Calculated properties

1. gaseous In(SiH3)3: PBE0-D3(BJ) In-Si internuclear separation (center-ligand) 2.585 Å, central In atomic charge from intrinsic atomic orbitals 0.32 e, atoms-in-molecules (AIM) charge of the central In atom 0.46 e
2. gaseous In(SiH3)2⁺, singlet, cation of: bis(silyl)indium: ωB97X-D3(BJ) center–ligand internuclear distance R(In–Si) 2.547 Å, Si–In–Si valence angle 180 degrees